Simulation summary

We ran r²SCAN on Al2Ni5Zn3 (space group C2/m) and found that its crystallographic density Dx is 7.75 g cm⁻³, its signed distance to the hull of all other phases (positive above) is 9 meV per atom, its atomisation energy per atom is 3.90 eV atom⁻¹ and its N(EF) is 0.45 per eV per atom.
When Al4C3LaN (space group Cm) is calculated with r²SCAN, the crystallographic density Dx is 4.39 g cm⁻³, the signed distance to the hull of all other phases (positive above) is 4 meV per atom and the atomisation energy per atom is 5.71 eV atom⁻¹.
We ran r²SCAN on Ag2ZnCl4 (space group Pnma) and found that its crystallographic density Dx is 4.17 g cm⁻³, its signed distance to the hull of all other phases (positive above) is 2 meV per atom and its atomisation energy per atom is 2.71 eV atom⁻¹.
We ran r²SCAN on F6TiTl2 (space group P-3m1) and found that its crystallographic density Dx is 6.53 g cm⁻³, its signed distance to the hull of all other phases (positive above) is -33 meV per atom and its atomisation energy per atom is 4.57 eV atom⁻¹.